Formula; Symmetry; Method; Result
hexagonal Na3GdO2(O2); P6_3/mmc; DFT-r2SCAN; "density 4.58 g/cm³; energy above competing phases 34 meV/atom; cohesive energy 4.37 eV/atom"
orthorhombic Nb3PdB6; Amm2; DFT-r2SCAN; "density 7.55 g/cm³; energy above competing phases 81 meV/atom; cohesive energy 6.67 eV/atom; states at Fermi level 0.31 per eV per atom"
orthorhombic SrPdCd2; Cmcm; DFT-r2SCAN; "density 7.22 g/cm³; energy above competing phases -24 meV/atom; cohesive energy 2.53 eV/atom; states at Fermi level 0.55 per eV per atom"
orthorhombic Y2RhAs; Cmcm; DFT-PBE; "density 6.34 g/cm³; energy above competing phases 113 meV/atom; cohesive energy 5.36 eV/atom; states at Fermi level 0.21 per eV per atom"